[r²SCAN] scandium manganese germanide ScMn6Ge6 in P6/mmm, no. 191: 1D u_rms(Sc) at 0 K = 0.046 Å, 1D u_rms(Mn) at 0 K = 0.038 Å, 1D u_rms(Ge) at 0 K = 0.039 Å
[r²SCAN] magnesium indium tin sulfide MgIn4SnS8 in R3m, no. 160: 1D u_rms(Mg) at 0 K = 0.060 Å, 1D u_rms(In) at 0 K = 0.043 Å, 1D u_rms(Sn) at 0 K = 0.044 Å, 1D u_rms(S) at 0 K = 0.055 Å
[r²SCAN] hafnium titanium nickel antimonide HfTi2Ni4Sb4 in I-42m, no. 121: 1D u_rms(Hf) at 0 K = 0.028 Å, 1D u_rms(Ti) at 0 K = 0.041 Å, 1D u_rms(Ni) at 0 K = 0.040 Å, 1D u_rms(Sb) at 0 K = 0.033 Å
[r²SCAN] calcium gallium rhodium oxide Ca2GaRhO5 in Cmc21, no. 36: 1D u_rms(Ca) at 0 K = 0.047 Å, 1D u_rms(Ga) at 0 K = 0.037 Å, 1D u_rms(Rh) at 0 K = 0.030 Å, 1D u_rms(O) at 0 K = 0.054 Å
[r²SCAN] Tm-Pd-Sn compound TmPdSn in P-62m, no. 189: 1D u_rms(Tm) at 0 K = 0.035 Å, 1D u_rms(Pd) at 0 K = 0.039 Å, 1D u_rms(Sn) at 0 K = 0.036 Å
[r²SCAN] yttrium manganese aluminum sulfide Y3MnAlS7 in P63, no. 173: 1D u_rms(Y) at 0 K = 0.042 Å, 1D u_rms(Mn) at 0 K = 0.049 Å, 1D u_rms(Al) at 0 K = 0.051 Å, 1D u_rms(S) at 0 K = 0.051 Å
[r²SCAN] Zn3Al2Se6 in R3: 1D u_rms(Zn) at 0 K = 0.049 Å, 1D u_rms(Al) at 0 K = 0.053 Å, 1D u_rms(Se) at 0 K = 0.043 Å
[r²SCAN] MgZnS2 in Pna21: 1D u_rms(Mg) at 0 K = 0.059 Å, 1D u_rms(Zn) at 0 K = 0.048 Å, 1D u_rms(S) at 0 K = 0.052 Å